[MACE-MPA-0 (machine-learned potential)] rhombohedral AuSbAsCl in R3m, #160 (remark: doubtful: it relaxed to a cell whose proportions differ from the given one's by over 8%): ΔHf = -0.12 eV atom⁻¹
[PBEsol] monoclinic SiO2 in Cc, #9, [100] axis strained by -4.5%, remaining dimensions unchanged: mean NN distance = 1.616 angstrom, shortest Si nearest-neighbour distance = 1.613 angstrom, longest center-to-vertex distance in the Si coordination polyhedron = 1.625 angstrom
[LDA] hexagonal InVP2Br2 in P-6m2, #187, biaxially strained by +0.5% in the (0001) plane: calculated Eg = 0.00 eV
[MACE-MPA-0 (machine-learned potential)] rhombohedral MgZnO2 in R-3m, #166, biaxially strained by +2.4% in the (0001) plane (remark: without LO-TO splitting): maximum zone-center phonon frequency (no LO-TO splitting) = 492 cm-1